{"formula": "Ir(111) (clean surface)", "case": "ordered monolayer of the amine C18H39N (R-NH2 → RNH2*, R = octadecyl), 1-molecule cell, 3.93 molecules/nm²", "xc": "BEEF-vdW on rev-vdW-DF2 geometries", "remark": "not checked against measurements", "φ (uncoated substrate) [eV]": 5.71}
{"formula": "Pt(111) (clean surface)", "case": "ordered monolayer of the sulfonic acid C4H10O3S (R-SO3H → RSO3* + ½ H2, R = butyl), 1-molecule cell, 3.75 molecules/nm²", "xc": "optB88-vdW on rev-vdW-DF2 geometries", "remark": "not checked against measurements; noisy by about 0.05 eV", "φ (uncoated substrate) [eV]": 6.00}
{"formula": "bare Ta(110)", "case": "ordered monolayer of the carboxylic acid C8H8O2 (R-COOH → RCOO* + ½ H2, R = benzyl), 3.72 molecules per nm², 2 per cell", "xc": "r2SCAN+rVV10 on rev-vdW-DF2 geometries", "remark": "not checked against measurements", "φ (uncoated substrate) [eV]": 5.01}
{"formula": "Nb(110) (clean surface)", "case": "ordered monolayer of the carboxylic acid C7H6O2 (R-COOH → RCOO* + ½ H2, R = phenyl), 2-molecule cell, 5.21 molecules/nm²", "xc": "BEEF-vdW on rev-vdW-DF2 geometries", "remark": "not checked against measurements", "φ (uncoated substrate) [eV]": 4.68}